r²SCAN+U run on Cu2FeO4 (Imma) finished: bulk modulus = 165 GPa
r²SCAN run on trigonal Co3Fe2Mn (P-3m1) finished: mean surface energy of the equilibrium shape = 2.80 J/m², share of the equilibrium shape on its main form of face = 17 %, flatness of the equilibrium shape = 1, elongation of the equilibrium shape = 1.01, sphericity of the equilibrium shape = 0.98, formation energy of a 5 nm particle = 0.019 eV per atom
a fit to the RPA's screening (on r²SCAN's bands) run on Sb(BF4)F4 (P21/c) finished: inverse range of the screening = 1.45 Å⁻¹
r²SCAN+rVV10 run on monoclinic Ga15OsSi8Te8 (C2) finished: bulk modulus = 60 GPa